{"compound": "AgIr₃La₂Ge₄", "space_group": "P-4m2", "method": "r2SCAN", "remark": "metallic, and in good metals electrons carry most of the heat", "Pugh's ratio B/G": 3.68, "longitudinal elastic wave velocity (vl) [km s⁻¹]": 4.22, "transverse speed of sound [km s⁻¹]": 1.88, "Debye sound velocity vD [km s⁻¹]": 2.13, "Debye temperature TD [K]": 236, "minimum lattice thermal conductivity κ_min [W/m-K]": 0.62}